With r2SCAN, we obtain for tetragonal Rh2MnTi [P4/mmm] a maximum local spin magnetic moment μ_spin within a sphere of 4.07 μ_B.